{"compound": "SrIn", "space_group": "Pm-3m, No. 221", "method": "HSE06 hybrid DFT", "density of states within about 0.2 eV of the Fermi energy [states/eV per atom]": 0.409, "average electron speed at the Fermi level [10⁵ m/s]": 10.16, "G_Hill [GPa]": 18.20, "Young's modulus (Voigt–Reuss–Hill average) [GPa]": 45.25, "ΔE relative to R-3m [meV per atom]": -95.76, "Poisson's ratio (Voigt–Reuss–Hill average)": 0.243}
{"compound": "ordered InAs0.4Sb0.6", "space_group": "R-3m, No. 166", "method": "HSE06 hybrid DFT", "density of states within about 0.2 eV of the Fermi energy [states/eV per atom]": 0.450}
{"compound": "PdS", "space_group": "P63/mmc, No. 194", "system": "+1% biaxial strain in the (0001) plane", "method": "DFT-LDA", "density of states within about 0.2 eV of the Fermi energy [states/eV per atom]": 0.499, "strain-induced change in total energy [meV per atom]": 1.550, "average in-plane stress (tensile positive) [GPa]": 1.883}
{"compound": "CaLaZn", "space_group": "I4mm", "system": "-1.6% uniaxial strain along [100]", "method": "TM", "density of states within about 0.2 eV of the Fermi energy [states/eV per atom]": 0.915, "average electron speed at the Fermi level [10⁵ m/s]": 2.652}
{"compound": "ZrScC4", "space_group": "P6/mmm, No. 191", "system": "on the lattice of ZrScB4", "method": "DFT-LDA", "density of states within about 0.2 eV of the Fermi energy [states/eV per atom]": 0.369}
{"compound": "BaAu2Bi4", "space_group": "Cmmm, No. 65", "method": "rev-vdW-DF2", "density of states within about 0.2 eV of the Fermi energy [states/eV per atom]": 0.502}
{"compound": "V2W2Mo3", "space_group": "C2/m, No. 12", "system": "-2.25% biaxial strain in the (001) plane", "method": "DFT (PBEsol)", "remark": "doubtful: the average over energy may be far from the value at the Fermi level itself, and can even change the other way", "density of states within about 0.2 eV of the Fermi energy [states/eV per atom]": 0.507}
{"compound": "Ag5Cu3", "space_group": "Amm2, No. 38", "system": "-0.8% uniaxial strain along [010]", "method": "DFT (PBEsol)", "density of states within about 0.2 eV of the Fermi energy [states/eV per atom]": 0.264, "stress along the uniaxial loading direction (positive for tension) [GPa]": -0.796}